Computed values

Crystal, Space group, System, Functional, Remark, Result
Zr₂PbCaO₆, "Pmm2, No. 25", -, PBE, -, hole effective mass (harmonic mean over directions) 1.162 m0
MgCaAsI, "Pmm2, No. 25", -, LDA, doubtful, hole effective mass (harmonic mean over directions) 1.892 m0
Pb2TiSnO6, I4mm, "+1.5% biaxial strain in the (001) plane, other dimensions held", revPBE, -, hole effective mass (harmonic mean over directions) 0.875 m0; strain energy Es 4.445 meV/atom; mean in-plane stress σ∥ (positive = tensile) 3.029 GPa
ZnCd₆STe₆, "Cm, No. 8", -, PBEsol, -, hole effective mass (harmonic mean over directions) 0.145 m0
Al₅P₃As₂, "R3m, No. 160", "+4.5% biaxial strain in the (0001) plane, other dimensions held", PBE+D3(BJ), -, hole effective mass (harmonic mean over directions) 0.280 m0
Sn7GeO8, Cm, -, LDA, -, hole effective mass (harmonic mean over directions) 0.881 m0
AlInCu₂O₄, "Imm2, No. 44", +1% biaxial strain in the (100) plane, PBE, doubtful, hole effective mass (harmonic mean over directions) 3.611 m0
Ag₂CO₃, "P2₁/m, No. 11", +1.2% shear strain between [100] and [010], PBE, doubtful, hole effective mass (harmonic mean over directions) 1.158 m0